DFT results

Crystal	Symmetry	Case	Method	Defect formation enthalpy ΔH<sub>f</sub> [eV]
CrB-type MoB	-	neutral B vacancy, B-rich	DFT (r2SCAN)	1.13
MgSc<sub>4</sub>O	C2/c	neutral Sc vacancy, site 8f at 0.11 0.07 0.94, Sc-rich	DFT (r2SCAN)	1.69
MoCoTeO<sub>6</sub>	P2<sub>1</sub>2<sub>1</sub>2	neutral Te vacancy, Te-rich	r2SCAN+U+rVV10	6.30
foordite (Nb<sub>2</sub>SnO<sub>6</sub>)	-	neutral O vacancy, site 8f at 0.07 0.08 0.59, O-rich	DFT (r2SCAN)	5.19
MnLa<sub>4</sub>OSe<sub>6</sub>	P6<sub>3</sub>mc	neutral Mn vacancy, Mn-rich	DFT (r2SCAN)	2.42
CuSiO<sub>3</sub>	Pmma	neutral Si vacancy, Si-rich	r2SCAN+rVV10	11.04
auricupride (AuCu<sub>3</sub>)	-	neutral Cu vacancy, Cu-rich	DFT (r2SCAN)	0.75
SrSi<sub>6</sub>N<sub>8</sub>	Imm2	neutral N vacancy, site 4c at 0.21 0 0.56, N-rich	DFT (r2SCAN)	4.58
LaSb2	Cmce	neutral Sb vacancy, site 8e at 0.25 0.37 0.25, Sb-rich	r2SCAN+rVV10	1.28
Sn<sub>6</sub>Mn<sub>6</sub>Hf	P6/mmm	neutral Mn vacancy, Mn-rich	DFT (r2SCAN)	0.51
Ti<sub>4</sub>Bi<sub>2</sub>O<sub>11</sub>	C2/c	neutral Ti vacancy, site 8f at 0.05 0.25 0.64, Ti-rich	DFT (r2SCAN)	12.46
HgZn3Se4	Pmn21	neutral Zn vacancy, site 2a at 0 0.83 0.49, Zn-rich	r2SCAN+rVV10	3.29
ZnV3O8	Iba2	neutral O vacancy, site 8c at 0.22 0.42 0.35, O-rich	r2SCAN+U	3.09
Cu<sub>2</sub>YSi<sub>2</sub>	I4/mmm	neutral Y vacancy, Y-rich	DFT (r2SCAN)	4.62
NbEu<sub>3</sub>O<sub>6</sub>	P2<sub>1</sub>/c	neutral Eu vacancy, site 2a at 0 0 0, Eu-rich	DFT (r2SCAN)	3.69
Sc<sub>2</sub>VO<sub>8</sub>As	I-4m2	neutral vanadium vacancy, V-rich	DFT (r2SCAN)	12.83
Lu2Sn2O7	Fd-3m	neutral Sn vacancy, Sn-rich	DFT (r2SCAN)	10.26
Ni7PtSi8	P-1	neutral Ni vacancy, site 2i at 0.22 0.91 0.13, Ni-rich	DFT (r2SCAN)	1.92
B2 ZnEr	Pm-3m	neutral Zn vacancy, Zn-rich	DFT (r2SCAN)	1.46
MgBaGe	P4/nmm	neutral Mg vacancy, Mg-rich	DFT (r2SCAN)	1.87
NbSiSb	P4/nmm	neutral Sb vacancy, Sb-rich	DFT (r2SCAN)	2.73
Ru2Ge3	P-4c2	neutral Ru vacancy, site 2a at 0 0 0.25, Ru-rich	DFT (r2SCAN)	2.61
FeCuSr<sub>2</sub>O<sub>3</sub>S	P4/nmm	neutral Sr vacancy, site 2c at 0.25 0.25 0.41, Sr-rich	DFT (r2SCAN)	4.68
TaON	C2/m	neutral O vacancy, site 4i at 0.36 0 0.79, O-rich	DFT (r2SCAN)	6.08